DFT-r2SCAN run on Fe₂Rh₅Pd (I4/mmm, #139) finished: ρλ product along the least favorable axis = 8.50 ×10⁻¹⁶ Ω m², current spin polarization = 8 %